With DFT-r2SCAN, we obtain for D03-ordered Fe3Al a density of electronic states g(E) within roughly 0.2 eV on either side of the Fermi level of 0.947 states/eV per atom, an average Fermi velocity of 3.031 10⁵ m/s, a spin polarization near EF of -64.84 % and a maximum site-projected spin moment of 2.667 μB. Measurements on it find an ordered moment of 1.46 μB (D03, for Fe, 298 K, A site, neutron diffraction).
With PBEsol+DMFT, we obtain for TiMnCrO6 (space group P312, trigonal) (+3.6% shear deformation between [0001] and [1-100]) (remark: not the ground state) a calculated electronic band gap of 0.00 eV.
With TM, we obtain for TaNb3Pt8 (space group Immm, orthorhombic) (remark: doubtful: it includes the strain energy of another functional's geometry) a formation energy from the elements of -0.66 eV per atom.
With DFT-PBEsol, we obtain for Fe2CrCSn (space group P4/mmm) a lattice parameter along the a axis of 3.835 Å, a lattice parameter c of 3.872 Å, a calculated density of 8.587 g/cm³, an average nearest-neighbor distance of 2.080 Å, a minimum first-shell distance around Cr of 1.936 Å and a distance from Cr to its farthest first-shell neighbor of 1.936 Å.
Calculations on DyInCu3Au (space group R3m, rhombohedral) with DFT-HSE06 yield a calculated electronic band gap of 0.00 eV.
Calculations on RbMgAuTe2 (space group Cmme, orthorhombic) with DFT-r2SCAN yield a volume of 34.6 A^3/atom.
Calculations on Rb6OSe2 (space group P-3m1, trigonal) with MACE-MPA-0 (machine-learned potential) yield a lowest optical-branch frequency at the BZ center (negative for an imaginary mode) of -33.75 cm^-1.
With DFT-r2SCAN, we obtain for Ba2InGaO5 (space group Cm, monoclinic) (ε_biax = +0.5% in the (001) plane) a distance from Ga to its farthest first-shell neighbor of 2.142 Å and a strain perpendicular to the (001) plane of -0.600 %.